{"compound": "baddeleyite-type hafnium oxide", "system": "carbon replacing oxygen paired with tungsten replacing hafnium, charge +1, spin 1/2, on the O site with 4 Hf at a mean 2.20 Å, about C1 symmetry, nucleus: W with 6 O at 1.89 to 2.25 Å and 1 C at 1.91 Å, part of the defect, 1.91 Å from the atom with the most spin", "method": "HSE06", "remark": "transition-metal guests' couplings missed their lab check; this charge is never the stable one; the PAW potential made test molecules' isotropic parts too large; the isotropic part lacks core polarization; in a test radical the isotropic part was over 25% off the all-electron value", "principal ¹⁸³W hyperfine value (smallest in size) [MHz]": -14.4, "principal ¹⁸³W hyperfine value (middle in size) [MHz]": -23.4, "principal ¹⁸³W hyperfine value (largest in size) [MHz]": -25.9}
{"compound": "gaseous Hf(OMe)", "system": "name: methoxohafnium", "method": "binary-encounter-Bethe (BEB) theory on G0W0 levels//ωB97X-D3(BJ)", "remark": "not checked against measurements", "total electron-impact ionization cross section at 8 eV [Å²]": 1.21, "total electron-impact ionization cross section at 10 eV [Å²]": 2.68, "total electron-impact ionization cross section at 12 eV [Å²]": 3.91, "total electron-impact ionization cross section at 15 eV [Å²]": 5.54, "total electron-impact ionization cross section at 20 eV [Å²]": 7.76, "total electron-impact ionization cross section at 30 eV [Å²]": 10.2}
{"compound": "w-aluminum nitride", "system": "tungsten replacing aluminum, charge -1, spin 2, about Cs symmetry, nucleus: Al with 4 N at 1.85 to 1.91 Å, 3.07 Å from the atom with the most spin", "method": "PBEsol on HSE06 geometries", "remark": "sensitive to the k-mesh; the sign means little, as η is near 1", "quadrupole coupling eQVzz/h of ²⁷Al [MHz]": -2.17}
{"compound": "monoclinic (P21/c) HfO2 with Mg on 3.12% of the cation sites and W on 3.12% of the cation sites", "system": "stress-free, one quasi-random Hf30MgWO64 cell", "method": "PBEsol", "remark": "not checked against measurements", "mean optical permittivity": 5.01}
{"compound": "OH- and H-passivated Ge(100)-2×1 (one of each per dimer, OH lining one side of the row and H the other)", "system": "N atom (in C4H12NSi; bonded to 2 C and Si; accepting an H bond from O) of the adsorbed product of the step O-H* + SiH2(NEt2)2 → O-SiH2(NEt2)* + HNEt2, surface coverage 0.78 nm⁻²", "method": "r²SCAN+rVV10", "remark": "the product may have lower forms", "shortest bond length N-C [Å]": 1.47, "longest bond length N-C [Å]": 1.48, "bond length N-Si [Å]": 1.75, "hydrogen-bond length from H to its acceptor (accepted from O) [Å]": 1.81, "height above the adsorbate-free surface's top heavy atom [Å]": 1.7}
{"compound": "solid Cr(C11H10)(CO)3 (C11H10 has SMILES C1=CC2CC1c1ccccc12)", "system": "molecular crystal, Pna2₁ (No. 33), 4 formula units per cell", "method": "PBE0-D4//rev-vdW-DF2", "remark": "the same calculation in rev-vdW-DF2 missed its lab check on differences between like compounds", "static sublimation energy (no vibrations) [kJ/mol]": 110.3, "sublimation enthalpy at 298 K [kJ/mol]": 104.2, "D4 dispersion part of the static sublimation energy [kJ/mol]": 99.6}
{"compound": "cubic TaC (tantalum carbide)", "space_group": "No. 225", "system": "shear plane (001), shear direction [110], remaining stresses zero", "method": "r2SCAN", "remark": "past the first instability in r2SCAN", "distance between the Ta-C neighbours that the load stretches most (at 21% shear strain) [Å]": 2.318, "distance between the Ta-C neighbours that the load stretches most (at 24.5% shear strain) [Å]": 2.359, "distance between the Ta-C neighbours that the load stretches most (at 25.7% shear strain) [Å]": 2.375, "distance between the Ta-C neighbours that the load stretches most (at 28% shear strain) [Å]": 2.410, "distance between the Ta-C neighbours that the load stretches most (at 31.5% shear strain) [Å]": 2.471}
{"compound": "the gas-phase abstraction ReF6 + SiCl3 → ReF5 + SiCl3F", "method": "r²SCAN-D4//ωB97X-D3(BJ)", "remark": "the same calculation in ωB97M-V missed its lab check on transition metals' reaction enthalpies; strong spin-orbit coupling is left out", "reaction enthalpy at 298 K [kJ/mol]": -210.9}